Simulation summary

1. interstitial H near the interface of amorphous HfO2 on amorphous SiO2, 5.5 Å into the amorphous HfO2 from interface 2, bonded to 1 O at charge +2, bonded to 3 Hf at charge -1: HSE06 (remark: one site in one model; a charge may be bound only by the small cell; this method missed its lab check) Fermi contact coupling of 17O at the atom carrying the most spin, charge state +2 -78.4 MHz
2. Ga vacancy with added 2 H near the interface of amorphous SiO2 on amorphous InGaZnO4 (model 2), 2.4 Å into the a-InGaZnO4 from interface 1: HSE06 (remark: one site in one model; this method missed its lab check) Fermi contact coupling of 17O at the atom carrying the most spin, charge state 0 -35.4 MHz
3. an O vacancy with added 2 F near the interface of amorphous HfO2 on amorphous InGaZnO4, 0.0 Å into the amorphous HfO2 from interface 1: HSE06 (remark: one site in one model; this method missed its lab check) Fermi contact coupling of 17O at the atom carrying the most spin, charge state +1 -59.4 MHz
4. oxygen vacancy with incorporated chlorine near the interface between amorphous Al2O3 and the amorphous InGaZnO4 beneath it, 6.4 Å into the a-InGaZnO4 from interface 1: HSE06 (remark: one site in one model; this method missed its lab check) Fermi contact coupling of 17O at the atom carrying the most spin, charge state +2 -67.7 MHz